r2SCAN predicts that a (102) slab of Ca3Pd2Cu in No. 62 has a γ_surf of 0.74 J m-2.

r2SCAN+rVV10 gives a (10-1) slab of Y6GaTe3Se2 in No. 12 a γ_surf of 0.74 J m-2.

PBEsol gives the (10-11) surface of YbAgGe in P-62m a γ_surf of 1.24 J m-2.

r2SCAN gives the (100) surface of Ti4NbIn3 in I4/mmm a γ_surf of 1.69 J m-2.

r2SCAN+rVV10 predicts that the (101) surface of InBr in Cmcm has a γ_surf of 0.22 J m-2.

r2SCAN predicts that the (111) surface of Ti2TcCo in Fm-3m has a γ_surf of 2.88 J m-2.

r2SCAN gives a (112) slab of Sc3AgN in No. 74 a γ_surf of 1.66 J m-2.

r2SCAN predicts that a (112) slab of LiSr2Ga7 in No. 115 has a γ_surf of 0.78 J m-2.